First-principles data

1. monoclinic HfO2 (space group P21/c), Nb on Hf's site next to Si on Hf's site, charge -1, spin 1, about C1 symmetry, nucleus: O with 1 Si at 1.86 Å, 2 Hf at 2.23 to 2.36 Å and 1 Nb at 2.24 Å, 2.24 Å from the atom with the most spin: HSE principal ¹⁷O hyperfine value (smallest in size) -1.12 MHz, principal ¹⁷O hyperfine value (middle in size) 1.79 MHz, principal ¹⁷O hyperfine value (largest in size) -3.85 MHz, core-polarization part of the isotropic ¹⁷O hyperfine coupling -0.49 MHz